thortveitite-type indium pyrosilicate, H(O) defect (site 3 of 3), 1 in 28 | DFT-LDA | computed widest gap near the Fermi level 2.847 eV | computed gap between filled and empty levels 0.000 eV
Al₆PtRh₅ (C2/m) | EV93 | density of states within about 0.4 eV of the Fermi level 0.338 states/eV per atom
PtBa₆Sb₂ (P31m), Ge(Sb) defect, 1 in 6 | GGA-PBEsol | density of states within about 0.4 eV of the Fermi level 0.879 states/eV per atom
Zr₃SiO₈ (I4̄2m), S(O) defect (4-fold site), 1 in 32 | r²SCAN | substitution energy 4.58 eV
Ga₅InN₆ (C2), (100) slab, 4.9 Å film | TASK | electron affinity 3.52 eV
MnMg₂CaSe₄ (Fmmm), V(Ca)× defect, 32-atom cell | r²SCAN | computed widest gap near the Fermi level 0.974 eV | computed gap between filled and empty levels 0.386 eV
CuTi₃ (P4/mmm), V(Ti)× defect (next to 12 Ti), 32-atom cell, Cu-rich | BEEF-vdW (remark: doubtful: it includes the strain energy of another functional's geometry) | formation energy 2.88 eV
Ga₆Ag₅Mg (C2/m), Mg(Ga)× defect (site 2 of 2), 36-atom cell | r²SCAN | density of states within about 0.4 eV of the Fermi level 0.315 states/eV per atom
Al₆Ni₃Co₂Ru (Pmm2), Cu(Ni) defect (next to 8 Al, 5 Ni and 1 Ru), 1 in 6 | HSE (remark: doubtful: it includes the strain energy of another functional's geometry) | substitution energy 0.88 eV
Cu₂Ni₇ (P6̄2m), (101̄0) slab, 17.6 Å film | HSE (remark: doubtful: it includes the strain energy of another functional's geometry) | surface energy 1.38 J/m²
Ti₂WO₆ (P3̄1m), (101̄0) slab, 4.3 Å film | GGA-PBEsol | computed band gap 0.00 eV
MnBa₃Sb₂O₆ (P3̄m1), (101̄0) slab, 15.0 Å film | HSE | density of states within about 0.2 eV of the Fermi level 0.107 states/eV per atom | spin polarisation near the Fermi level 6.42 % | largest spin moment on one atom 4.199 μB
In₃BAs₂Sb₂ (Cm), (010) slab, 8.4 Å film | MACE-MPA-0+D3(BJ) (machine-learned potential) | surface energy 0.57 J/m²
W₃NbSe₈ (Pmm2), I(Se) defect (site 2 of 4), 1 in 16 | SG4 | density of states within about 0.4 eV of the Fermi level 0.267 states/eV per atom
Ga₂In₃P₃Sb₂ (Cm), (010) slab, 4.2 Å film | GGA-PBEsol | electron affinity 3.65 eV
ullmannite-type IrSbS, (001) slab, 12.1 Å film | GGA-PBEsol | electron affinity 4.57 eV
niobium monoselenide (NbSe) (P6̄m2) | PBEsol+DMFT | largest lasting moment of a d shell in the paramagnet 0.151 μB | largest instantaneous moment of a d shell 1.752 μB | mass enhancement of the quasiparticles 1.141
aurous iodide (AuI) (C2/m), 2D sheet, 1 layer | HSE06+D3(BJ) | computed band gap 2.71 eV
Al₃PtLa₂ (R3̄m), Sn(Al) defect, 1 in 12 | r2SCAN+SOC | substitution energy -0.01 eV
Al6AsSb5 (C2) | r²SCAN | hole mass (harmonic mean over directions) 0.210 m_e
ordered Si₀.₅Ge₀.₅ (Pmma), (001) slab, 16.6 Å film, hydrogen-capped | DFT-LDA | electron affinity 3.97 eV
In2Ga2Al3N7 (Cm) | PET-OMAD-S (machine-learned potential) | volume 12.0 Å³ per atom
SnTiHf₂Te₂S₆ (Pm) | vdW-DF-cx | density of states within about 0.4 eV of the Fermi level 0.237 states/eV per atom
NaH3PNO3 (P63), Sr substituting for Na, 1 in 6 | LAK (remark: doubtful: it includes the strain energy of another functional's geometry) | substitution energy 1.15 eV